According to r2SCAN + T-matrix and Boltzmann transport, a Gd substitutional on Ga in monoclinic Ga2O3 (octahedral Ga site, neutral, 1e20 defects/cm³, averaged over directions) (remark: this method missed its lab check) has a lattice thermal conductivity at 300 K (with only the defect's mass change) of 16.6 W/(m K) and a lattice thermal conductivity at 300 K (with only the defect's force-constant change) of 14.8 W/(m K).

According to r2SCAN + T-matrix and Boltzmann transport, a Fe interstitial defect in m-HfO2 (charge +2, 2 unpaired electrons, no free-carrier scattering, 1e20 defects/cm³, axes a < b < c) (remark: this method missed its lab check on dopants that give free carriers; the defect's scattering is probably a little low; leaves out scattering by the defect's spin or reorientation; the host's anharmonic force constants fit less well than usual) has a lattice thermal conductivity at 300 K (along a) of 11.2 W/(m K), a lattice thermal conductivity at 300 K (along b) of 12.3 W/(m K) and a lattice thermal conductivity at 300 K (perpendicular to a and b) of 9.54 W/(m K).

At the r2SCAN + T-matrix and Boltzmann transport level, a N substitutional on O in zinc oxide ZnO (charge +1, 2 unpaired electrons, no free-carrier scattering, 1e20 defects/cm³, averaged over directions) (remark: this method missed its lab check on dopants that give free carriers; leaves out scattering by the defect's spin or reorientation; sensitive to a small gap between the defect's levels) shows a lattice thermal conductivity at 300 K (with only the defect's mass change) of 48.1 W/(m K).

At the HSE06 (partly with r2SCAN force constants) + T-matrix and Boltzmann transport level, a P substitutional on O in rutile SnO2 [#136] (charge +3, P relaxed off the site, like an interstitial beside a vacancy, no free-carrier scattering, 1e20 defects/cm³, averaged over directions) (remark: the same calculation in r2SCAN missed its lab check on dopants that give free carriers; the defect's scattering is probably a little low) shows a lattice thermal conductivity at 300 K (with only the defect's force-constant change) of 21.2 W/(m K).

At the r2SCAN + T-matrix and Boltzmann transport level, a vacancy on O's site in ZnInGaO4 [R3m] (ordered model, (1 Ga + 3 Zn)-coordinated O site, charge +2, no free-carrier scattering, 1e20 defects/cm³) (remark: this method missed its lab check on dopants that give free carriers; the defect's scattering is probably a little low; the real, disordered material conducts heat much less well; a lower structure may have been missed; this charge state may not be the stable one) shows a lattice thermal conductivity at 300 K (along c) of 13.9 W/(m K).

At the r2SCAN + T-matrix and Boltzmann transport level, a Cr substitutional on Al in alpha-Al2O3 [#167] (charge -1, 4 unpaired electrons, no free-carrier scattering, averaged over directions) (remark: this method missed its lab check on dopants that give free carriers; the defect's scattering is probably a little low; leaves out scattering by the defect's spin or reorientation) shows a lattice thermal conductivity at 300 K (1e17 defects/cm³) of 39.5 W/(m K), a lattice thermal conductivity at 300 K (1e18 defects/cm³) of 39.3 W/(m K), a lattice thermal conductivity at 300 K (1e19 defects/cm³) of 37.8 W/(m K), a lattice thermal conductivity at 300 K (1e20 defects/cm³) of 28.8 W/(m K) and a lattice thermal conductivity at 300 K (1e21 defects/cm³) of 13.4 W/(m K).

According to PBEsol (partly with r2SCAN force constants) + T-matrix and Boltzmann transport, a substitutional Be atom in C [#227] (charge +1, 3 unpaired electrons, no free-carrier scattering, 1e20 defects/cm³) (remark: the same calculation in r2SCAN missed its lab check on dopants that give free carriers; leaves out scattering by the defect's spin or reorientation; from a small supercell, whose images affect the defect strongly) has a lattice thermal conductivity at 300 K (with only the defect's mass change) of 2160 W/(m K) and a lattice thermal conductivity at 300 K (with only the defect's force-constant change) of 851 W/(m K).

According to r2SCAN + T-matrix and Boltzmann transport, a C interstitial defect in gallium phosphide GaP (charge +1, 1 unpaired electron, no free-carrier scattering, 1e20 defects/cm³) (remark: this method missed its lab check on dopants that give free carriers; the defect's scattering is probably a little low; leaves out scattering by the defect's spin or reorientation) has a lattice thermal conductivity at 300 K (with only the defect's force-constant change, as if it had no mass) of 36.3 W/(m K).